Ni_Al at the Σ5 (310)[001] STGB of CsCl-type IrAl, Al substitutional site, 2.0 Å off the boundary plane, 1 solute/0.85 nm² by r²SCAN (remark: not checked against measurements) => segregation energy from substitutional solution in the IrAl bulk (negative when the solute is bound) 0.42 eV
H_i in a-In-W-O (In:W = 5:1), site-averaged by HSE06 + transition-state theory with r2SCAN prefactors (remark: a learned potential made the glass; not checked against measurements; in r2SCAN it would probably ionise first at some sites) => log10 rate constant (s⁻¹) at 100 °C for transfer of H from metal to oxygen forming OH, lowest-barrier path, charge state -1 0.6, log10 rate constant (s⁻¹) at 250 °C for transfer of H from metal to oxygen forming OH, lowest-barrier path, charge state -1 4.1, log10 rate constant (s⁻¹) at 400 °C for transfer of H from metal to oxygen forming OH, lowest-barrier path, charge state -1 6.1
C (Fd-3m), 30° Shockley partial dislocation with an B interstitial, Burgers vector 1/6⟨112⟩, line along ⟨110⟩, glide plane (111), core structure: glide set, with its core atoms paired along the line, one defect per 10.1 Å of line by HSE06 on r2SCAN geometries (remark: the same calculation in r2SCAN missed its lab check in Si; the core shifts or is rebuilt, so it depends on the defects' spacing) => segregation energy from the bulk (charge state -1) to the dislocation core (charge state 0), Fermi level at mid-gap, sign chosen so that positive means attraction 5.67 eV, defect–dislocation binding energy for q = +1, positive for attraction 6.40 eV, defect–dislocation binding energy for q = 0, positive for attraction 5.82 eV, defect–dislocation binding energy for q = -1, positive for attraction 5.52 eV
amorphous Ga2O3, O atom (bonded to 3 Ga; 3.48 Å from the defect) at an O vacancy (charge +2; the missing O was bonded to 4 Ga; nearest metals Ga at 2.0 Å, Ga at 2.1 Å, Ga at 2.5 Å, Ga at 2.7 Å and Ga at 3.1 Å) by HSE06 on r2SCAN geometries (remark: such values missed their lab check; a learned potential made the glass) => C_Q(¹⁷O) 6.59 MHz
Rh(acac)(CO)2 adsorbed on the (111) surface of Rh precovered by Al at 11.4 per nm², 1.57 nm² cell, acac: acetylacetonate by rev-vdW-DF2 (remark: the surface itself rearranges; a bond is so stretched that an adsorbate may be little more than its pieces; it may split as it lands; the layer has a lower arrangement that the search missed; the search may have missed a lower arrangement of the layer) => net Bader charge of the adsorbate -3.62 e, adsorption-induced work function change -0.14 eV, highest unscaled harmonic adsorbate frequency ω_max 3042 cm-1
InGaZnO4 (P2/m), W substitutional on In, Ga and Zn ordered in rows, charge +1, spin 1, on the In site with 6 O at a mean 2.19 Å, about C2h symmetry, nucleus: In with 6 O at 2.14 to 2.24 Å, 3.33 Å from the atom with the most spin, mean of 4 alike by HSE06 (remark: sensitive to the k-mesh) => quadrupolar coupling constant C_Q of ¹¹⁵In 154 MHz, asymmetry parameter η 0.62, N↑ − N↓ in the atom's Voronoi cell 0.018 electrons, s-orbital spin population in the atom's PAW sphere 0.016 electrons, net p-electron spin within the atom's projector augmented-wave sphere 0.005 electrons, d-projected spin magnetization within the atom's PAW sphere 0.001 electrons
amorphous InZnO_x (In/Zn = 1/5), Zn atom (bonded to 4 O at 1.94 to 2.15 Å), quenched sample no. 5, free of defects by HSE06 on r2SCAN geometries (remark: such values missed their lab check; a learned potential made the glass) => ⁶⁷Zn NQCC (C_Q) -27.0 MHz
bixbyite In2O3 (Ia-3), N on O's site next to a vacancy of In, charge +1, spin 1/2, on the In site with 6 O at a mean 2.19 Å, about C1 symmetry, nucleus: In with 6 O at 2.12 to 2.30 Å, 3.04 Å from the atom with the most spin by r2SCAN on HSE06 geometries (remark: this charge is never the stable one; the isotropic part lacks core polarization) => ¹¹⁵In isotropic hyperfine constant 156 MHz, anisotropic ¹¹⁵In hyperfine interaction constant b (A∥ = a + 2b) 5.88 MHz
wurtzite GaN, P substitutional on N complexed with F in an interstitial position, spin-polarized, total moment 0 μB at charge state +1 and 1 μB at charge state 0 by r²SCAN (remark: one charge is never the lowest (negative U); such values missed their lab check) => ΔE_rel at q = +1, initial geometry q = 0 1.20 eV
C-for-Si substitutional defect at the coincidence heterointerface between C54 TiSi2(001) and Ta-terminated WC-type TaN(0001), a single solute atom per 1.38 nm², 7:19 in-plane cell ratio, misoriented by 4.2°, TaN strained -1.2%/-1.8%, shortest axis taken as a and longest as c by PBEsol (remark: the same calculation in r2SCAN missed its lab check; an idealized interface, with no sites tried inside the TaN; a lower, rearranged form on a fracture surface isn't counted; may depend strongly on the coverage; the conductor would break within itself first) => change in Griffith work of interfacial separation per solute atom (Rice-Wang, negative if embrittling), solute on the TaN fracture surface -0.29 eV
gaseous Cu(OH)(iPr-amd), name: (N,N'-diisopropylacetamidinato)(hydroxo)copper by ωB97M-V without VV10//ωB97X-D3(BJ) (remark: not checked against measurements) => orientationally averaged static electronic polarizability 22.2 Å^3
a-In–Ga–Zn–O with cation ratio In:Ga:Zn = 1:1:4, O atom (bonded to 1 In and 3 Zn; 3.54 Å from the defect) at an O vacancy (charge +2; the missing O was bonded to 1 Ga and 3 Zn; nearest metals Ga at 1.8 Å, Zn at 2.0 Å, Zn at 2.3 Å, Zn at 2.5 Å and Ga at 2.9 Å) by LAK on r2SCAN geometries (remark: such values missed their lab check; a learned potential made the glass) => C_Q(¹⁷O) -1.31 MHz
NbSi2 (P6_222), Co solute, chemical-potential range limited by precipitation of the pure elements or by vacancies forming spontaneously, without other compounds as competing phases by optB86b-vdW on r2SCAN geometries (remark: the same calculation in r2SCAN missed its lab check; this route is in doubt) => activation energy for Nb-vacancy-mediated diffusion at equilibrium under Nb-rich conditions, referenced to the most stable site 9.37 eV, activation energy for Nb-vacancy-mediated diffusion at equilibrium under Si-rich conditions, referenced to the most stable site 6.31 eV
B–O bond breaking by H2PO4⁻(aq) in the BF2-OSi(OH)3 cluster model of borosilicate glass, associative alternative to the lowest reaction path identified, at 1 M etchant with 3 more explicit waters by r2SCAN-D4/SMD//B3LYP-D4 (remark: this method missed its lab check; rough, as a constrained structure stands in for a saddle) => Gibbs free energy barrier at 25 °C (largest rise from the reactants or any preceding minimum) 72.8 kJ/mol
CoAl (Pm-3m), in compression along [100], other stresses relaxed by r²SCAN (remark: run without spin, though a magnetic state lies lower at the highest stress; past the first instability in r2SCAN) => shortest Co–Co bond length at peak stress among bonds present in the unstrained crystal 1.97 Å, longest Co–Co bond length at peak stress (bonds as defined in the unstrained crystal) 3.28 Å, shortest Al–Al bond length at peak stress among bonds present in the unstrained crystal 1.97 Å, longest Al–Al bond length at peak stress (bonds as defined in the unstrained crystal) 3.28 Å, smallest cobalt–aluminum separation at maximum stress between atoms that were neighbours at zero strain 2.52 Å, maximum Co–Al bond length at peak stress (bonds as defined in the unstrained crystal) 2.52 Å
H-terminated Si(110) (one H per surface Si atom), etch step I2(g) → I (on a further Si) + I (on a further Si), with the surface's Si-Si parted, and Si-H formed (the first reaction of I2 near the Si-Si back bond of (*Si)(*SiH)2SiI), 1.25 nm² surface cell by r2SCAN+rVV10 (remark: its k-points omit Γ, so the gap may be too wide) => slab HOMO energy vs. vacuum before the reaction step -5.46 eV, pre-reaction lowest unoccupied energy level of the slab with respect to vacuum -3.39 eV